[rSCAN] Mg2C3 (magnesium carbide) (Pnnm): theoretical lowest direct band-gap energy E_dir = 2.990 eV
[rSCAN] NaScAg2Cl6 (R3): theoretical lowest direct band-gap energy E_dir = 3.267 eV